DFT results

monoclinic hafnia (P2₁/c), (Sc_Hf + Sn_Hf) complex, charge 0, spin 1/2, about C1 symmetry, nucleus: O with 2 Hf at 2.14 to 2.23 Å and 1 Sc at 2.19 Å, with the most spin / PBEsol on HSE06 geometries / isotropic part of the ¹⁷O hyperfine tensor: -18.3 MHz / axial component of the ¹⁷O hyperfine tensor, (A∥ − A_iso)/2: -71.9 MHz / e²qQ/h for ¹⁷O: -7.64 MHz / Voronoi atomic spin population ρ: 0.494 electrons